Calculated properties

Q: What does ωB97X-D3(BJ) give for the gas-phase abstraction Rh(EtCp)(CO)2 + O → Rh(cyclo[C(CHCH3)CHCHCHCH])(CO)2 + OH?
A: The Rh Hirshfeld charge (first product) is 0.21 e, the O–H internuclear separation for the new bond in the second-listed product is 0.98 Å, the O-H Mayer BO (bond formed, product 2) is 0.99 and the Hirshfeld charge on O in the second product is -0.17 e.